Calculated properties

BLYP predicts that Ca2PtSn [P4/mmm, tetragonal] (remark: doubtful: it includes the strain energy of another functional's geometry) has an energy of formation of -0.87 eV/atom. PBEsol gives MgAl2ZrO6 [P-3m1] an energy of formation of -2.97 eV/atom. r2SCAN+D3(BJ) gives Ir2RhP3I5Cl [Cm, monoclinic] an energy of formation of -0.52 eV/atom. HSE06 predicts that Lu4SnC2Bi [P-6m2, hexagonal] has an energy of formation of -0.71 eV/atom. PET-OMat-S (machine-learned potential) gives In2Al2P3As [P3m1, trigonal] an energy of formation of -0.37 eV/atom. vdW-DF-cx predicts that Bi2N [R-3m, rhombohedral] (remark: doubtful: it includes the strain energy of another functional's geometry) has an energy of formation of 0.48 eV/atom. HSE06 predicts that Al7P2As3Sb2 [R3m, rhombohedral] has an energy of formation of -0.51 eV/atom. r2SCAN predicts that PbAl2O4 [P6_322, hexagonal] has an energy of formation of -2.64 eV/atom.